Computed values

When an O atom (of a hydroxyl; neighbours In at 2.21 Å (which has 5 O), In at 2.26 Å (6 O), In at 2.37 Å (6 O); H at 0.966 Å; 0.97 Å from the defect) at interstitial H (charge +1; as a hydroxyl; nearest metals Ga at 2.7 Å, In at 2.8 Å, In at 2.8 Å, In at 2.8 Å and Zn at 2.9 Å) in amorphous 3:1:2 indium-gallium-zinc oxide is calculated with LAK with a full core hole on r²SCAN geometries (remark: such values missed their lab check; a learned potential made the glass; includes a lasting rearrangement of the glass), the defect-induced shift of the same atom's O K-edge onset is 0.94 eV and the change in oxygen K-edge X-ray absorption centroid energy from that of the same atom without the defect is 0.97 eV. We ran r²SCAN with half a core hole on the O atom (of those within 4 Å) whose 1s level changes most at an O vacancy (charge 0) in InGaZnO4 (amorphous, low density, 5.53 g/cm³) (remark: such values missed their lab check; a learned potential made the glass; some sites may ionize in a larger cell; some sites include a lasting rearrangement of the glass) and found that its O K-edge XANES onset shift vs. the same atom without the defect (max of 32 sites) is 0.69 eV, its site-to-site variation in the shift of the oxygen K-edge onset (1σ, 32 sites) is 0.40 eV, its mean shift of the O K-edge absorption onset for the 5 sites coordinated by 2 Ga and 1 Zn, relative to the same atom in the defect-free structure is -0.37 eV, its mean shift of the O K-edge absorption onset for the 5 sites coordinated by 2 In and 1 Ga, relative to the same atom in the defect-free structure is -0.31 eV, its mean shift of the O K-edge absorption onset for the 4 sites coordinated by 1 In and 2 Ga, relative to the same atom in the defect-free structure is -0.46 eV and its O K-edge XANES onset-energy shift relative to the defect-free host at the same atom, averaged over the 7 sites coordinated by 1 In, 1 Ga and 1 Zn is -0.44 eV. When an O atom (neighbours Ga at 1.87 Å (which has 5 O), Ga at 1.92 Å (3 O), Zn at 1.93 Å (4 O); 3.07 Å from the defect) at an O vacancy (charge 0; the missing O was bonded to 3 Ga; nearest metals Ga at 1.6 Å, Ga at 1.7 Å, Ga at 2.4 Å, Ga at 2.8 Å and Zn at 3.1 Å) in amorphous gallium zinc oxide with an atomic Ga:Zn ratio of 2:1 is calculated with r²SCAN with half a core hole (remark: such values missed their lab check; a learned potential made the glass; includes a lasting rearrangement of the glass), the defect-induced shift of the same atom's O K-edge onset is -0.55 eV and the change in oxygen K-edge X-ray absorption centroid energy from that of the same atom without the defect is -0.05 eV. When an O atom (neighbours Zn at 2.01 Å (which has 4 O), Zn at 2.03 Å (5 O), In at 2.05 Å (4 O), In at 2.25 Å (4 O); 2.44 Å from the defect) at an O vacancy (charge 0; the missing O was bonded to 4 In; nearest metals In at 1.7 Å, In at 1.8 Å, In at 2.5 Å, Zn at 2.9 Å and In at 2.9 Å) in amorphous indium zinc oxide with an atomic In:Zn ratio of 1:2 is calculated with LAK with a full core hole on r²SCAN geometries (remark: such values missed their lab check; a learned potential made the glass; includes a lasting rearrangement of the glass), the defect-induced shift of the same atom's O K-edge onset is -0.42 eV and the change in oxygen K-edge X-ray absorption centroid energy from that of the same atom without the defect is -0.07 eV. When an O atom (of a hydroxyl; neighbours Ga at 2.04 Å (which has 6 O), In at 2.32 Å (5 O), In at 2.39 Å (6 O); H at 0.971 Å; 0.97 Å from the defect) at interstitial H (charge +1; as a hydroxyl; nearest metals Ga at 2.4 Å, In at 2.6 Å, Ga at 2.9 Å, In at 2.9 Å and In at 3.1 Å) in amorphous indium gallium oxide with an atomic In:Ga ratio of 2:1 is calculated with LAK with a full core hole on r²SCAN geometries (remark: such values missed their lab check; a learned potential made the glass), the defect-induced shift of the same atom's O K-edge onset is 2.10 eV and the change in oxygen K-edge X-ray absorption centroid energy from that of the same atom without the defect is 0.70 eV. We ran LAK with a full core hole on r²SCAN geometries on an O atom (of a hydroxyl; neighbours Ga at 1.89 Å (which has 4 O), Ga at 1.94 Å (4 O); H at 0.968 Å; 0.97 Å from the defect) at interstitial H (charge +1; as a hydroxyl; nearest metals Ga at 2.5 Å, Ga at 2.6 Å, Ga at 3.1 Å, Ga at 3.4 Å and Ga at 3.5 Å) in amorphous gallium zinc oxide with an atomic Ga:Zn ratio of 5:1 (remark: such values missed their lab check; a learned potential made the glass) and found that its defect-induced shift of the same atom's O K-edge onset is 3.02 eV and its change in oxygen K-edge X-ray absorption centroid energy from that of the same atom without the defect is 1.12 eV. When an O atom (neighbours Ga at 1.82 Å (which has 4 O), In at 2.13 Å (6 O), In at 2.19 Å (6 O); 3.36 Å from the defect) at an O vacancy (charge +2; the missing O was bonded to 1 In and 2 Ga; nearest metals In at 2.3 Å, Ga at 2.3 Å, Ga at 2.4 Å, In at 2.9 Å and In at 3.4 Å) in amorphous 3:2:1 indium-gallium-zinc oxide is calculated with r²SCAN with a full core hole (remark: such values missed their lab check; a learned potential made the glass; includes a lasting rearrangement of the glass), the defect-induced shift of the same atom's O K-edge onset is -0.57 eV and the change in oxygen K-edge X-ray absorption centroid energy from that of the same atom without the defect is 0.10 eV. We ran LAK with a full core hole on r²SCAN geometries on an O atom (of a hydroxyl; neighbours In at 2.18 Å (which has 6 O), In at 2.19 Å (5 O), In at 2.32 Å (6 O); H at 0.983 Å; 0.98 Å from the defect) at interstitial H (charge +1; as a hydroxyl; nearest metals Zn at 2.3 Å, In at 2.4 Å, In at 2.4 Å, In at 2.6 Å and In at 3.7 Å) in amorphous indium zinc oxide with an atomic In:Zn ratio of 5:1 (remark: such values missed their lab check; a learned potential made the glass) and found that its defect-induced shift of the same atom's O K-edge onset is 2.40 eV and its change in oxygen K-edge X-ray absorption centroid energy from that of the same atom without the defect is 1.32 eV.